crystal	symmetry	case	method	surface energy per unit area [J m⁻²]
Pb$_{15}$Zr$_{16}$O$_{45}$(TeO$_3$)	P1, No. 1	(011) face	r2SCAN meta-GGA	0.98
Y$_3$AlN (210)	Pm$\bar{3}$m, No. 221	-	r2SCAN meta-GGA	1.53
B4C	Cm	(010) surface	r2SCAN meta-GGA	3.80
Sc$_{15}$Ru$_8$OsPt$_7$Si (110)	Cm, No. 8	-	GGA-PBEsol	2.13
Y4Pt9Al24	Amm2	(011) surface	r2SCAN meta-GGA	1.65
Sr$_2$BeZn$_3$P$_4$ (02$\bar{2}$1)	P$\bar{3}$m1, No. 164	-	r2SCAN meta-GGA	0.46
Th$_4$Ge$_3$ (310)	I$\bar{4}$3d, No. 220	-	r2SCAN meta-GGA	1.29
iron monoboride (112)	I4$_1$/amd, No. 141	-	r2SCAN meta-GGA	2.13
CsCl-type ScCo (110)	-	-	r2SCAN meta-GGA	1.98
Pb$_3$Te$_4$ (11$\bar{2}$3)	R$\bar{3}$m, No. 166	-	r²SCAN+rVV10	0.29
V$_5$Mn$_4$Fe$_2$ (100)	P4/mmm, No. 123	-	r2SCAN meta-GGA	2.38
Co$_3$Ir$_2$Ga$_4$Al (001)	C2/m, No. 12	-	r2SCAN meta-GGA	1.60
BaCaGa$_4$O$_8$ (110)	Imm2, No. 44	-	r2SCAN meta-GGA	1.43
YHf$_2$ZrN$_4$ (10$\bar{1}$0)	P6$_3$/mmc, No. 194	-	r2SCAN meta-GGA	1.89
gallium ferrite (11$\bar{2}$3)	R$\bar{3}$, No. 148	-	r2SCAN meta-GGA	1.30
KBa$_7$Sc$_4$Nb$_4$O$_{24}$ (310)	P$\bar{4}$3m, No. 215	-	r2SCAN meta-GGA	1.26
AlPa$_2$TaN$_6$ (010)	P2$_1$/c, No. 14	-	r2SCAN meta-GGA	1.47
Sr3Ru2O9	R-3m	(01-12) surface	r2SCAN meta-GGA	0.68
ScZrAgGa (110)	F$\bar{4}$3m, No. 216	-	r2SCAN meta-GGA	1.39
HfCo$_3$B$_2$ (11$\bar{2}$0)	P6/mmm, No. 191	non-spin-polarized	r2SCAN meta-GGA	3.19
Ti$_2$AuO (10$\bar{1}$2)	P6$_3$/mmc, No. 194	-	r2SCAN meta-GGA	1.42
Y$_3$Pd$_2$ (101)	P4/mbm, No. 127	-	r2SCAN meta-GGA	1.20
Ba2Ca3Si2N6	C2/m	(001) surface	r2SCAN meta-GGA	0.72
CuMg$_4$O$_5$ (103)	C2/m, No. 12	-	r²SCAN+U	1.03
Zn2Be3Te5	C2	(221) surface	r2SCAN meta-GGA	0.38
BaCdH$_4$ (210)	Pnma, No. 62	-	r2SCAN meta-GGA	0.30
Ni$_5$Si$_4$ (010)	P2$_1$/m, No. 11	non-spin-polarized	r2SCAN meta-GGA	1.81
Mg$_3$HfSn$_4$I$_{18}$ (111)	C2, No. 5	-	r2SCAN meta-GGA	0.09
AsTeS$_2$ (010)	P1, No. 1	-	r²SCAN+rVV10	0.14
KSc$_3$O$_5$ (410)	Pnma, No. 62	-	r²SCAN+rVV10	1.01
FeNi$_7$N (001)	P1, No. 1	-	r2SCAN meta-GGA	1.90
HfZrC (311)	F$\bar{4}$3m, No. 216	-	r2SCAN meta-GGA	2.36